DFT results

## amorphous InGaZnO4 of low density (5.24 g/cm³), O atom (bonded to 1 In, 1 Ga and 1 Zn; 3.67 Å from the defect) at an O vacancy holding two H (charge +2; as one H on metal and a hydroxyl; the missing O was bonded to 1 In, 1 Ga and 1 Zn; nearest metals Ga at 1.6 Å, Zn at 2.0 Å, Zn at 3.0 Å, In at 3.0 Å and In at 3.6 Å)
r2SCAN results
remark: such values missed their lab check; a learned potential made the glass
nuclear quadrupole coupling constant C_Q of ¹⁷O: 5.28 MHz
asymmetry parameter η of the electric field gradient tensor: 0.48